Calculated properties

crystal & case & theory & remark & ΔZPE of the forward barrier for H [eV] & forward-barrier shift from zero-point motion with deuterium [eV] & ZPE(transition state) − ZPE(final state) for hydrogen [eV] & ΔE$_{ZPE}$,rev (D) [eV] & zero-point energy contribution to ΔE of reaction, with hydrogen [eV] & zero-point vibrational energy (ZPVE) correction to the energy of reaction, deuterium case [eV] \\
\hline
regular Si-O bond near the interface of nitrided SiO$_2$ on Si(001) & 0.9 Å into the amorphous SiO2 from interface 1, total charge 0, reaction: among the atoms of Si-O + HF, a step that breaks F-H and forms Si-F and O-H & r2SCAN meta-GGA & one path at one site in one model; a more direct path may be much lower; only H's modes are counted, with one too many at the saddle; not checked against measurements & 0.009 & 0.006 & -0.010 & -0.007 & 0.019 & 0.013 \\
near-interface indium dangling bond (backed by two phosphorus atoms and one oxygen atom) in a stack of Al$_2$O$_3$ on indium-terminated InP(001) & 0.4 Å into the InP from interface 2, the lower cation-terminated (001) face of InP against Al2O3, total charge 0, reaction: In• + NH3 → In-NH2 + H & r2SCAN meta-GGA & one path at one site in one model; the released atom ends up bonded, not free; only H's modes are counted, with one too many at the saddle; not checked against measurements & -0.205 & -0.145 & -0.051 & -0.036 & -0.154 & -0.109 \\
a Ge dangling bond (backed by two Si and one Ge) near the interface of SiO2 on relaxed Si0.5Ge0.5(001) & 0.5 Å into the Si0.5Ge0.5 from interface 2, total charge 0, reaction: Ge• + H2O → Ge-OH + H & r2SCAN meta-GGA & one path at one site in one model; the released atom ends up bonded, not free; only H's modes are counted; not checked against measurements & -0.204 & -0.145 & -0.087 & -0.062 & -0.117 & -0.083 \\
Si dangling bond back-bonded to three O atoms near the interface of SiO$_2$ on Si$_{0.75}$Ge$_{0.25}$(001) strained to Si & 3.6 Å into the amorphous SiO2 from interface 2, total charge +1, reaction: Si-H → bare Si + H on a nearby anion & r2SCAN meta-GGA & one path at one site in one model; a carrier stays in the bands, so the reacting atoms have another charge; only H's modes are counted; the same calculation in HSE06 missed its lab check & -0.080 & -0.057 & -0.144 & -0.102 & 0.064 & 0.045 \\
N vacancy near the SiO$_2$/polar-GaN interfaces & 3.9 Å into the GaN from interface 1, the Ga face, (0001), of GaN against SiO2, total charge +1, reaction: the N vacancy + H2 → 2 H on its cations & r2SCAN meta-GGA & one path at one site in one model; the H2 is bound to the site; the products have a lower arrangement; only H's modes are counted; not checked against measurements & -0.076 & -0.054 & -0.014 & -0.010 & -0.062 & -0.044 \\
an O vacancy near the interface of HfO2/SiO2 on Si0.5Ge0.5(001) strained to Si & 0.3 Å into the Si0.5Ge0.5 from interface 1, the upper (001) face of Si0.5Ge0.5 against SiO2, total charge +1, reaction: Si-H-Si → Si-Si + H on a nearby anion & r2SCAN meta-GGA & one path at one site in one model; the products have a lower arrangement; only H's modes are counted; not checked against measurements & -0.041 & -0.029 & -0.166 & -0.117 & 0.125 & 0.088 \\